Ca3Se2S (space group P-3m1) by r2SCAN+rVV10 => constant-volume specific heat capacity at 298 K 0.454 J/(g K)
SrGe₂P₂ (space group P4₂mc) by r2SCAN => constant-volume specific heat capacity at 298 K 0.386 J/(g K)
BaMnP2O7 (space group P21/c) by r2SCAN+U => constant-volume specific heat capacity at 298 K 0.506 J/(g K)
Ga₂TiO₅ (space group C2/c) by r2SCAN => constant-volume specific heat capacity at 298 K 0.556 J/(g K)
zircon-type LuVO4 (space group I41/amd) by r2SCAN => constant-volume specific heat capacity at 298 K 0.382 J/(g K)
NiSeO3·2H2O (space group P21/c) by r2SCAN+U => constant-volume specific heat capacity at 298 K 0.711 J/(g K)
SrMnO(BO₃) (space group Pnma) by r2SCAN+U => constant-volume specific heat capacity at 298 K 0.549 J/(g K)
Ag₃Zr₂F₁₄ (space group P-1) by r2SCAN => constant-volume specific heat capacity at 298 K 0.528 J/(g K)
Ba₂Cu₂ThSe₅ (space group C2/m) by r2SCAN+rVV10 => constant-volume specific heat capacity at 298 K 0.235 J/(g K)
CoSc₂TiO₆ (space group R3) by r2SCAN+U => constant-volume specific heat capacity at 298 K 0.649 J/(g K)
HfSnS4 (space group P2/m) by r2SCAN+rVV10 => constant-volume specific heat capacity at 298 K 0.320 J/(g K)
beta-LaSc3(BO3)4 (space group R32) by r2SCAN => constant-volume specific heat capacity at 298 K 0.625 J/(g K)
RbK₂Br₃ (space group P-3m1) by r2SCAN+rVV10 => constant-volume specific heat capacity at 298 K 0.365 J/(g K)
AgZn₂GaTe₄ (space group I-42m) by r2SCAN+rVV10 => constant-volume specific heat capacity at 298 K 0.235 J/(g K)
TlSmS₂ (space group R-3m) by r2SCAN+rVV10 => constant-volume specific heat capacity at 298 K 0.226 J/(g K)
BaMnB₂O₅ (space group P2₁/c) by r2SCAN+U => constant-volume specific heat capacity at 298 K 0.500 J/(g K)
Cu₂MgO₃ (space group Pmmn) by r2SCAN => constant-volume specific heat capacity at 298 K 0.595 J/(g K)
CaV₄O₁₀ (space group Pmm2) by r2SCAN+U => constant-volume specific heat capacity at 298 K 0.670 J/(g K)
Dy₃WO₆(BO₃) (space group P6₃) by r2SCAN => constant-volume specific heat capacity at 298 K 0.305 J/(g K)
K₂Na₃P₃O₁₀ (space group C2/c) by r2SCAN => constant-volume specific heat capacity at 298 K 0.797 J/(g K)
Ag3SbS4 (space group I-42m) by r2SCAN => constant-volume specific heat capacity at 298 K 0.325 J/(g K)
BaZn2Sn2O7 (space group I4/mmm) by r2SCAN => constant-volume specific heat capacity at 298 K 0.395 J/(g K)
CsPdF3 (space group Pm-3m) by r2SCAN => constant-volume specific heat capacity at 298 K 0.387 J/(g K)
Ta₄Ir₅Sb₅ (space group I-4) by r2SCAN => constant-volume specific heat capacity at 298 K 0.145 J/(g K)
MgPtTeO₆ (space group P-31c) by r2SCAN => constant-volume specific heat capacity at 298 K 0.360 J/(g K)
La15GdO24 (space group C2) by r2SCAN => constant-volume specific heat capacity at 298 K 0.329 J/(g K)
KCu₂(SO₄)₂(OH)₂ (space group C2/m) by r2SCAN => constant-volume specific heat capacity at 298 K 0.682 J/(g K)
La₃Au₃Bi₄ (space group I-43d) by r2SCAN+rVV10 => constant-volume specific heat capacity at 298 K 0.133 J/(g K)
IrTe6Cl3 (space group R-3c) by r2SCAN+rVV10 => constant-volume specific heat capacity at 298 K 0.227 J/(g K)
ordered BaTe₀.₂₅Se₀.₇₅ (space group Pmmm) by r2SCAN+rVV10 => constant-volume specific heat capacity at 298 K 0.214 J/(g K)
Bi₂O₃ (space group P2₁/c) by r2SCAN => constant-volume specific heat capacity at 298 K 0.227 J/(g K)
orthorhombic perovskite NdRhO₃ by r2SCAN => constant-volume specific heat capacity at 298 K 0.333 J/(g K)